{"compound": "SrSbBr", "space_group": "Fmmm, no. 69", "method": "revPBE+D3(BJ)", "atomic volume [Å^3/atom]": 32}